With DFT-HSE06, we obtain for Y4O in Pm-3m (on the lattice of La4O) a calculated band gap of 0.00 eV. Calculations on wurtzite-kesterite Ag2ZnSnS4 (-0.75% biaxial strain in the (001) plane) with DFT-HSE06 yield a calculated band gap of 1.84 eV.